- hexagonal CoCu (P-6m2): MEAM (force field) stiffness matrix element C44 52.06 GPa, Poisson's ratio (Hill) 0.354, polycrystalline P-wave velocity 5.673 km/s, transverse sound velocity vt of the polycrystalline aggregate 2.695 km/s, Debye temperature ΘD from the average sound velocity 398.6 K
- rhombohedral GeBiSbTe4 (R3m): MACE-MPA-0 (machine-learned potential) stiffness matrix element C44 6.91 GPa